crystal  symmetry  system  theory  μ(Cr) in the lowest-energy state [μB]
trigonal ditantalum nitride (Ta2N)  P-31m, no. 162  Cr diffusion via vacancies, occupying the Ta lattice site, associated with a missing Ta atom  optB86b-vdW on r2SCAN geometries  1.20